First-principles data

With B2GP-PLYP-D3(BJ)//ωB97X-D3(BJ), we obtain for Cl⁻ production by DEA to gas-phase TiCl2(OH)2 with TiCl(OH)2 as the neutral fragment (remark: not checked against measurements) a thermodynamic threshold energy at 0 K of 0.60 eV.
Calculations on the gas-phase dissociative electron attachment e⁻ + TiCl2(OMe)2 → TiCl(OMe)2 + Cl⁻ with B2GP-PLYP-D3(BJ)//ωB97X-D3(BJ) (remark: not checked against measurements) yield a thermodynamic threshold energy at 0 K of 0.75 eV.